Task: estimate the TASK on r2SCAN geometries result for β-Ga$_{2}$O$_{3}$ (space group C2/m) doped with 6.3×10²⁰ cm⁻³ La substituting for 1.67% of the Ga (charge-neutral periodic doping, site bonded to 6 oxygen atoms, cell fixed to the undoped r2SCAN lattice, no spin-orbit interaction) (remark: not checked against measurements).
Answer: impurity scattering potential for electrons (rms matrix element times cell volume) at q = 0.56 Å⁻¹ and 0.92 eV from the conduction band edge 37 eV Å³